Calculated properties

| compound | space group | theory | remark | E_form [eV atom⁻¹] | experiment |
|---|---|---|---|---|---|
| WRhNi₄ | F-43m, No. 216 | SevenNet-0 (machine-learned potential) | - | -0.14 | - |
| Hf₃TiC₂Si₂ | P3m1, No. 156 | DFT (r2SCAN) | - | -0.86 | - |
| Ga3AsSb2 | Imm2 | DFT (r2SCAN) | - | -0.29 | - |
| NbNiAl | F-43m, No. 216 | DFT (LDA) | - | -0.38 | - |
| Hf₄Si₂CN | P-3m1, No. 164 | DFT (LDA) | doubtful: it includes the strain energy of another functional's geometry | -1.20 | - |
| Y₂AlInI₈ | P-1, No. 2 | optB86b-vdW | doubtful: it includes the strain energy of another functional's geometry | -1.35 | - |
| RhPdAs | P4/nmm, No. 129 | DFT (r2SCAN) | - | -0.50 | - |
| CrB2 | R-3m | DFT (LDA) | doubtful: it includes the strain energy of another functional's geometry | -0.46 | CrB2 (hexagonal, P6/mmm): formation enthalpy -125.5 kJ/mol (298 K) |
| YPdGe₂ | R-3m, No. 166 | DFT (r2SCAN) | - | -0.76 | - |
| SrCu₄Sb₂ | R-3m, No. 166 | rev-vdW-DF2 | - | -0.25 | - |
| Cs2PbSe2O8 | R-3m | rVV10 | doubtful: it includes the strain energy of another functional's geometry | -1.30 | - |
| SbS₂ | C2/m, No. 12 | r²SCAN+D3(BJ)-ATM+SOC | doubtful: it includes the strain energy of another functional's geometry | -0.32 | - |
| TiOs2Ge | Fm-3m | PET-MAD-S 1.6 (machine-learned potential) | - | -0.47 | - |
| La2ScGe2 | Immm | DFT (LDA) | - | -0.78 | - |
| BaPdZn₂ | R-3m, No. 166 | PET-OMAD-S (machine-learned potential) | - | -0.40 | - |
| K₂SF₆ | Fm-3m, No. 225 | WC | - | -2.13 | - |
| MgSiAs₂ (magnesium silicon arsenide) | Cm, No. 8 | PET-MAD-S 1.6 (machine-learned potential) | - | -0.36 | - |
| Zn₇Se₂Te₅ | R3m, No. 160 | DFT (r2SCAN) | - | -0.62 | - |
| TaCoGe | P4/nmm, No. 129 | MACE-MPA-0 (machine-learned potential) | - | -0.35 | - |
| Sc2SiTe | R3m | DFT (r2SCAN) | - | -1.02 | - |
| Re₂SSeTe₂ | P3m1, No. 156 | r²SCAN+D3(BJ) | - | -0.02 | - |
| Mn2PtGe | P4/mmm | DFT (r2SCAN) | - | -0.38 | - |
| double perovskite strontium aluminum tantalate | Fm-3m, No. 225 | DFT (LDA) | - | -3.53 | - |
| TaCu₃ | P4/mmm, No. 123 | BEEF-vdW | - | 0.10 | - |